{"formula": "Bi2AsSbSe3Te3", "case": "two-dimensional crystal", "xc": "revPBE", "remark": "doubtful: it includes the strain energy of another functional's geometry", "ΔE_mix vs. isostructural 2D Bi3SbSe3Te3 and 2D As3SbSe3Te3 [meV atom⁻¹]": 10.71}
{"formula": "Sn2Te3Se", "sg": "Cm", "xc": "PW91", "density of electronic states g(E) within roughly 0.4 eV on either side of the Fermi level [states/eV per atom]": 0.503}
{"formula": "In4Sn", "sg": "C2/m", "case": "(010) surface, 3.6 Å film", "xc": "PBE", "remark": "doubtful", "density of electronic states g(E) within roughly 0.2 eV on either side of the Fermi level [states/eV per atom]": 0.401}
{"formula": "GaSb (gallium(III) antimonide)", "case": "(110) facet, d_slab = 17.3 Å", "xc": "PET-OMat-S (machine-learned potential)", "specific surface energy [J/m2]": 0.44}